Simulation summary

| Crystal | Space group | System | expt. | Method | Remark | Result |
|---|---|---|---|---|---|---|
| GdLaON | P2/m | - | - | PBEsol | doubtful: the cell and its end members may not have kept one structure | alloy formation enthalpy from the R3̄m parent compounds GdLaO₂ and GdLaN₂ -63.59 meV per atom |
| CsLiCu₂Br₄ | I222 | - | - | PBEsol | - | hole conductivity effective mass (directional harmonic mean) 1.511 mₑ; VRH shear modulus G 4.02 GPa; E_Hill 10.63 GPa; polycrystalline Poisson's ratio ν (Hill average) 0.324; polycrystalline P-wave velocity 1.976 km s⁻¹ |
| BaSr₂ZrSn₂O₉ | P3m1 | - | - | PBEsol | doubtful | hole conductivity effective mass (directional harmonic mean) 1.140 mₑ |
| KGaSe2 | C2/c | - | - | PBEsol | without LO-TO splitting | highest phonon wavenumber at q = 0 (without LO–TO splitting) 280 1/cm |
| Sc₄PAs₃ | Cmmm | -1.5% [010] uniaxial strain | - | PBEsol | - | average volume per atom 19.1 A^3/atom |
| wurtz-stannite Cu₂ZnSiS₄ | - | biaxial ε∥ = -0.75%, (001) plane | unstrained Cu2ZnSiS4 (wurtz-stannite, Pmn21): band gap = 3.1 eV (indirect, E parallel to c, extrapolated to 0 K) | DD-RSH-CAM | - | computed Eg 3.35 eV |
| RuPtZnAl | F-43m | - | - | r2SCAN | without LO-TO splitting | highest phonon wavenumber at q = 0 (without LO–TO splitting) 304 1/cm |
| Al₅P₃As₂ | R3m | - | - | PBEsol | - | average electron effective mass 0.32 mₑ |